Simulation summary

* NMe3 adsorbed on bare Co(0001), adsorbed as the whole molecule, 1.19 per square nanometre: r2SCAN+rVV10 shortest N(adsorbate)-Co(surface) bond length 2.19 Å, maximum change in C–N bond length upon adsorption 0.026 Å
* Sr-doped monoclinic ZrO2 (P21/c) with Sr on 6.25% of cation sites and charge-compensating vacancies on 3.12% of O sites, in-plane lattice fixed to the polar phase's (111) plane at +2% biaxial strain, most stable orientation of this phase, one Zr30Sr2O62 special quasirandom structure: r2SCAN (remark: not checked against measurements) pseudocubic lattice parameter, shortest axis 5.041 Å, intermediate pseudocubic lattice constant 5.198 Å, longest pseudocubic axis 5.349 Å
* θ-alumina, vacant Al site, charge -2, spin 1/2, on the Al site with 4 O at a mean 1.77 Å, about Cs symmetry, nucleus: Al with 4 O at 1.75 to 1.77 Å, 4.31 Å from the atom with the most spin, mean of 2 alike: r2SCAN on HSE06 geometries local spin population from Voronoi analysis 0.001 electrons
* Rh in place of one Sc atom 0.2 Å below the Al/Sc-terminated Al3Sc(111) surface: BEEF-vdW on rescaled rev-vdW-DF2 geometries (remark: the same calculation in rev-vdW-DF2 missed its lab check on pure metals) E_f(Rh_Sc) with respect to solid Rh and Sc 0.04 eV, energy of segregation from the corresponding site 4.9 Å deep to this site (negative if favorable) -0.86 eV
* 4H-silicon carbide, Ga-for-C substitution, Wyckoff 2b site, 4-fold coordinated by Si, mean neighbour distance 1.88 Å: DD-RSH-CAM (remark: this method missed its lab check) q_min (lowest stable charge state) -1 e
* Si(001)-(2×1)-Cl surface with SB steps (rebonded), reaction SiH2(g) + Cl* → SiH2Cl* (insertion in a surface bond) at a surface Si atom that is rebonded to a step, cell cross-section 4.73 nm² parallel to the surface: HSE06-D3(BJ)//r2SCAN+rVV10 with a ωB97M-V cluster correction (remark: not checked against measurements; a structure isn't fully relaxed; other bonds change too; the product isn't quite the equation's) energy of the product relative to the separated reactants -0.93 eV
* isolated system of one neutral manganese atom and one neutral rhodium atom, lowest-energy electronic solution found, vs. two non-interacting atoms: scalar-relativistic MP2 (remark: not checked against measurements; less sure, as one determinant describes the pair poorly; far from CCSD(T), as second order isn't enough) E_int at R = 1.5 Å 3.259 eV
* Σ57 (227)[1-10] symmetric tilt grain boundary in fcc Al: r2SCAN d_min(Al-Al) 2.60 Å
* HfO2 (polar orthorhombic, No. 29) doped with Lu and Nb on 3.12% and 3.12% of the cation sites respectively, 0 GPa, one Hf30LuNbO64 quasirandom supercell, spatially uniform +P to −P switching, cross-plane oxygen motion through Pbcm: r2SCAN+rVV10 (remark: not checked against measurements) activation barrier for ferroelectric switching 163.8 meV per formula unit, energy offset of the reversed-polarization state from the starting state, without dopant migration 0.3 meV per formula unit, ½ΔP on switching, c-axis component 68.1 μC cm⁻²
* C diffusion along the [1-210] symmetric tilt boundary with a (10-12) boundary plane in hcp Ru: PBEsol (remark: the same calculation in r2SCAN missed its lab check) energy penalty for substitutional occupancy by C relative to its most stable state there 1.53 eV, energy of the C interstitial relative to the lowest-energy C configuration there 0.00 eV
* TaRuTe4 (Pmn21), r2SCAN structure, axes a < b < c: HSE06 (remark: without dispersion, so weakly bound layers or chains may lie too far apart) (ρ₀λ)_a, constant mean free path 20.4 ×10⁻¹⁶ Ω m², product of bulk resistivity and electron mean free path for current along b, with constant mean free path 208 ×10⁻¹⁶ Ω m², ρλ along the c axis at constant λ 204 ×10⁻¹⁶ Ω m², ρλ product (constant mean free path, from the direction-averaged conductivity) 51.0 ×10⁻¹⁶ Ω m²
* hydroxylated α-cristobalite SiO2(101) with 4.9 single silanols per nm², reaction O-Mo(NtBu)2(NMe2)* + H → O-Mo(NtBu)2* + HNMe2 (ligand's removal by a hydrogen atom; following O-H* + Mo(NtBu)2(NMe2)2 → O-Mo(NtBu)2(NMe2)* + HNMe2; the grafted Mo is bonded to one O of the surface), cell cross-section 1.63 nm² parallel to the surface: transition-state theory on HSE06-D3(BJ)//r2SCAN+rVV10 (remark: not checked against measurements; the surface has already gained unpaired spins) base-10 logarithm of the rate constant (s⁻¹) at 100 °C, with the adsorbed state as the initial state 9.6, base-10 logarithm of the rate constant (s⁻¹) at 200 °C, with the adsorbed state as the initial state 10.4, base-10 logarithm of the rate constant (s⁻¹) at 300 °C, with the adsorbed state as the initial state 10.8, base-10 logarithm of the rate constant (s⁻¹) at 400 °C, with the adsorbed state as the initial state 11.2
* excess Rh atom dissolved in methylated organosilicate (SiCOH), one –CH3 per Si, charge q = -1, EF − E_VBM = Eg/2, mean of the per-cell minimum-energy sites: r2SCAN (remark: not checked against measurements; the glass is a bond-switching model) solution energy relative to bulk Rh 4.50 eV, solution energy (atomic Rh reference) -0.91 eV
* Mo(CO)(NO)/Mo(110): optB88-vdW//rev-vdW-DF2 (remark: the same calculation in rev-vdW-DF2 missed its lab check) energy of formation from Mo(s), CH4(g), H2O(g), NH3(g) and H2(g) 1.46 eV
* the reaction MoOI2* → MoI2* + O* on Si-terminated hexagonal MoSi2(10-11): optB88-vdW//rev-vdW-DF2 (remark: the same calculation in rev-vdW-DF2 missed its lab check) Ea from the adsorbed reactant 1.01 eV
* tungsten disilicide (No. 139), interstitial Pt (Pt_i) diffusion: r2SCAN (remark: not checked against measurements; may not be converged with the cell's size) dissolution energy of Pt at the rate-limiting saddle point (reference: bulk platinum) 7.92 eV
* clean W(110), reaction AlCl3 → AlCl2* + Cl* at a full inhibitor layer of aniline (bound by aniline → C6H6N* + ½ H2; 2.0 per nm²), less one molecule per cell,, 1.48 nm² slab cell, gas phase at 10 Pa: transition-state theory on r2SCAN+rVV10 (remark: not checked against measurements; the product can fall back, so it assumes a further step that takes 1 s; with estimated vibrations) log10(net TOF / s⁻¹) at 150 °C, without competing reactions 3.1, log10(net TOF / s⁻¹) at 250 °C, without competing reactions 2.5, log10(net TOF / s⁻¹) at 350 °C, without competing reactions 2.1
* B1 magnesium oxide, Al-for-Mg substitution, chemical potentials referenced to the elemental phases: r2SCAN with HSE06 band edges (remark: not checked against measurements) midgap formation energy -0.43 eV, q minimizing the formation energy E_f(q) at EF = Eg/2 above the VBM 1 e
* reaction Ni(Cp)* + H* → Ni* + CpH* on Ni(111): optB88-vdW//rev-vdW-DF2 (remark: this method puts whole depositions too far uphill) surface reaction energy ΔE, each adsorbate in its own cell 0.80 eV
* aqueous cleavage of the Sn-O bond of Sn(OH)3-OGa(OH)2(H2O) (a cluster model of an oxide of In, Ga, Zn or Sn, such as IGZO or ITO) by H3PO4, 3 further explicit waters, etchant at 1 mol/L, a second alternative to the lowest path found, a path on which the metal first binds the new group: r2SCAN-D4/SMD//B3LYP-D4 (remark: this method missed its lab check; the metal has fewer neighbors than in many solids, so may react far more easily than its film; the metal may hold too few waters; ωB97M-V's barriers on metals are below measured ones; forms with a further bridge, which can be much lower, were left out) overall free-energy barrier ΔG‡ (25 °C, largest climb from the reactants or any earlier minimum) 50.7 kJ/mol
* gas-phase reaction SiI3OCH(CH2N(CH3)2)(CH3) → SiI3OCH(CH2NCH3)(CH3) + CH3: RPBE//PBE0-D3(BJ) (remark: not checked against measurements; a species has a lower, rearranged form) reaction enthalpy at 298 K 247.1 kJ/mol
* the reaction SiClOC(CH3)(CHC(CH3)(O))* → acac* + SiCl* on Co/Si-terminated CoSi(100), acac: acetylacetonate: rev-vdW-DF2 (remark: the saddle has no imaginary mode on a rigid slab) transition-state O–Si bond length for the bond being broken 2.92 Å, net QTAIM charge on the adsorbate in the transition state -1.22 e, ZPE correction to the forward barrier -0.02 eV
* gas-phase ion-pair formation e⁻ + Sn(CH2tBu)Cl3 → Sn(CH2tBu)Cl2⁺ + Cl⁻ + e⁻: r2SCAN-D4//ωB97X-D3(BJ) (remark: not checked against measurements) thermodynamic threshold (T = 0 K) 7.49 eV
* Al/Ga co-doped Hf0.5Zr0.5O2 (3.12/3.12 cat.%, antipolar o-phase, Pbca) with 1.56% of its O sites vacant for charge balance, fully relaxed, single Hf15Zr15AlGaO63 SQS: r2SCAN+rVV10 effective CN of Al 4.9, average bond length lav of Al 1.901 Å, effective CN of Hf 6.8, average bond length lav of Hf 2.132 Å, effective CN of Zr 6.6, average bond length lav of Zr 2.140 Å